First-principles data

Cu(100), with half a layer of Cl in fourfold hollows (c(2×2)) versus amorphous SiO2 with 4.1 OH per nm², initial uptake of Mo(CO)6 with no inhibitor, precursor pressure at the surface 10 Pa
functional: transition-state theory on r2SCAN+rVV10 (no better than guessing on published processes)
remark: this method missed its lab check on sticking probabilities; first steps on ideal surfaces, not a film's selectivity; one patch of a glass that a learned potential made; the slab has a lower form; this approach missed its lab check on selectivity; uptake on Cl-covered Cu may be too high
log10 of the uptake rate on Cl-covered Cu over that on SiO2 (150 °C): -6.9
log10 of the uptake rate on Cl-covered Cu over that on SiO2 (250 °C): -5.4
log10 of the uptake rate on Cl-covered Cu over that on SiO2 (350 °C): -4.4